DFT results

We ran PBEsol+D3 on an isolated sheet of BiSeBr (P63mc) (1 ML) (remark: doubtful) and found that its ionization energy is 6.49 eV. When a (100) slab of KAuTe2 (P4/mbm) (t_film = 12.1 Å) is calculated with hybrid DFT (HSE06), the ionization energy is 5.56 eV.